compound, symmetry, method, result, experiment
trigonal BiCaLi7, No. 156, r2SCAN+rVV10, theoretical density 2.49 g/cc; decomposition energy ΔEd (compound minus competing phases) 102 meV atom⁻¹; E_coh 2.01 eV per atom; N(EF) 0.30 per eV per atom, -
trigonal C2Ge2Ta3, No. 164, DFT-r2SCAN, theoretical density 11.94 g/cc; decomposition energy ΔEd (compound minus competing phases) 111 meV atom⁻¹; E_coh 7.06 eV per atom; N(EF) 0.36 per eV per atom, -
triclinic Hf2O12PbSc4, No. 1, DFT-r2SCAN, theoretical density 6.94 g/cc; decomposition energy ΔEd (compound minus competing phases) 31 meV atom⁻¹, -
triclinic HMo5TaTe8, No. 2, DFT-r2SCAN, theoretical density 7.49 g/cc; decomposition energy ΔEd (compound minus competing phases) 32 meV atom⁻¹; E_coh 4.08 eV per atom; N(EF) 0.50 per eV per atom, -
tetragonal germanium ditelluride, No. 122, r2SCAN+rVV10, theoretical density 5.36 g/cc; decomposition energy ΔEd (compound minus competing phases) 25 meV atom⁻¹; E_coh 3.04 eV per atom, -
cubic Li3SbTe3, No. 198, r2SCAN+D4, theoretical density 4.67 g/cc; decomposition energy ΔEd (compound minus competing phases) 110 meV atom⁻¹, -
monoclinic Cs4Ga3InSe8, No. 9, DFT-r2SCAN, theoretical density 4.64 g/cc; decomposition energy ΔEd (compound minus competing phases) 3 meV atom⁻¹; E_coh 3.29 eV per atom, -
VO2F, C2/c, r2SCAN+U+rVV10, theoretical density 3.32 g/cc; decomposition energy ΔEd (compound minus competing phases) 14 meV atom⁻¹, -
monoclinic CuNi3O5, No. 8, DFT-r2SCAN, theoretical density 6.09 g/cc; decomposition energy ΔEd (compound minus competing phases) 213 meV atom⁻¹; E_coh 4.40 eV per atom, -
rammelsbergite (nickel diarsenide), -, DFT-r2SCAN, theoretical density 7.10 g/cc; decomposition energy ΔEd (compound minus competing phases) -55 meV atom⁻¹; E_coh 3.74 eV per atom; N(EF) 0.39 per eV per atom, "density 7.1 g/cm³ (rammelsbergite, specific gravity of natural mineral, ±0.1)"
tetragonal As8Ga6Mg3, No. 111, DFT-r2SCAN, theoretical density 4.62 g/cc; decomposition energy ΔEd (compound minus competing phases) 111 meV atom⁻¹; E_coh 3.10 eV per atom, -
orthorhombic BeNi3Si2, No. 62, DFT-r2SCAN, theoretical density 6.10 g/cc; decomposition energy ΔEd (compound minus competing phases) 137 meV atom⁻¹; E_coh 4.90 eV per atom; N(EF) 0.27 per eV per atom, -
monoclinic AuO4V, No. 15, r2SCAN+U, theoretical density 5.61 g/cc; decomposition energy ΔEd (compound minus competing phases) 30 meV atom⁻¹, -
monoclinic O9PtSr3Ti2, No. 12, DFT-r2SCAN, theoretical density 6.42 g/cc; decomposition energy ΔEd (compound minus competing phases) -3 meV atom⁻¹; E_coh 5.95 eV per atom, -
cubic rubidium tantalate, -, DFT-r2SCAN, theoretical density 7.96 g/cc; decomposition energy ΔEd (compound minus competing phases) 24 meV atom⁻¹; E_coh 6.28 eV per atom, -
orthorhombic AlBiO6W, No. 33, DFT-r2SCAN, theoretical density 8.16 g/cc; decomposition energy ΔEd (compound minus competing phases) 15 meV atom⁻¹; E_coh 5.77 eV per atom, -
monoclinic Hf3NiPt2, No. 15, DFT-r2SCAN, theoretical density 15.29 g/cc; decomposition energy ΔEd (compound minus competing phases) 8 meV atom⁻¹; E_coh 6.82 eV per atom; N(EF) 0.47 per eV per atom, -
monoclinic Ge2Ni5Si3, No. 14, DFT-r2SCAN, theoretical density 6.98 g/cc; decomposition energy ΔEd (compound minus competing phases) 31 meV atom⁻¹; E_coh 4.88 eV per atom; N(EF) 0.27 per eV per atom, -
tetragonal As4Fe8GaKMn2, No. 83, DFT-r2SCAN, theoretical density 6.40 g/cc; decomposition energy ΔEd (compound minus competing phases) 110 meV atom⁻¹; E_coh 3.85 eV per atom; N(EF) 0.42 per eV per atom, -
orthorhombic FeLa2LiO6, No. 53, r2SCAN+U, theoretical density 6.30 g/cc; decomposition energy ΔEd (compound minus competing phases) 109 meV atom⁻¹; N(EF) 0.08 per eV per atom, -
tetradymite (Bi2STe2), No. 166, r2SCAN+rVV10, theoretical density 7.33 g/cc; decomposition energy ΔEd (compound minus competing phases) -11 meV atom⁻¹; E_coh 2.98 eV per atom, "density 7.332 g/cm³ (tetradymite, natural mineral)"
Ca2Hf9P12, C2/m, DFT-r2SCAN, theoretical density 7.44 g/cc; decomposition energy ΔEd (compound minus competing phases) 61 meV atom⁻¹; E_coh 5.80 eV per atom; N(EF) 0.30 per eV per atom, -
rhombohedral tricalcium tungstate, No. 146, DFT-r2SCAN, theoretical density 5.00 g/cc; E_coh 6.16 eV per atom, -
rhombohedral AsSSc2, No. 166, DFT-r2SCAN, theoretical density 4.27 g/cc; decomposition energy ΔEd (compound minus competing phases) 6 meV atom⁻¹; E_coh 5.34 eV per atom; N(EF) 0.37 per eV per atom, -
BiS2, P21/c, r2SCAN+rVV10, theoretical density 6.40 g/cc; decomposition energy ΔEd (compound minus competing phases) 57 meV atom⁻¹; E_coh 3.22 eV per atom, -
orthorhombic KO4RbSc18Zr8, No. 25, DFT-r2SCAN, theoretical density 4.09 g/cc; decomposition energy ΔEd (compound minus competing phases) 99 meV atom⁻¹; E_coh 4.80 eV per atom; N(EF) 0.64 per eV per atom, -
orthorhombic copper zinc silicon selenide, -, DFT-r2SCAN, theoretical density 5.27 g/cc; decomposition energy ΔEd (compound minus competing phases) 4 meV atom⁻¹; E_coh 3.49 eV per atom, "density 5.242 g/cm³ (wurtz-stannite, 300 K, X-ray)"
rhombohedral GeMnTe2, No. 166, DFT-r2SCAN, theoretical density 6.13 g/cc; decomposition energy ΔEd (compound minus competing phases) 94 meV atom⁻¹; E_coh 3.15 eV per atom, -
orthorhombic NiPSe, No. 60, r2SCAN+rVV10, theoretical density 5.46 g/cc; decomposition energy ΔEd (compound minus competing phases) 46 meV atom⁻¹; E_coh 4.07 eV per atom, -
cubic Ca3Cu4Zn4, No. 217, DFT-r2SCAN, theoretical density 5.08 g/cc; decomposition energy ΔEd (compound minus competing phases) 27 meV atom⁻¹; E_coh 2.72 eV per atom; N(EF) 0.37 per eV per atom, -
monoclinic F4Nb4O12PbSn3, No. 13, r2SCAN+rVV10, theoretical density 6.11 g/cc; decomposition energy ΔEd (compound minus competing phases) 12 meV atom⁻¹; E_coh 5.86 eV per atom, -
Mn2AlN3, P3m1, r2SCAN+rVV10, theoretical density 4.65 g/cc; E_coh 5.02 eV per atom; N(EF) 0.241 per eV per atom, -